tetragonal Sc2HfIn (P4/mmm) was studied in DFT-PBEsol, where its atomic volume equals 22 A^3/atom.